Compound, Symmetry, Case, Method, Calculated energy of the lowest optically active exciton (with E_g from G0W0) [eV]
Ba2TiOF6, Cc, gap: G0W0, "the Bethe-Salpeter equation (on r2SCAN's bands, from G0W0's gap)", 5.28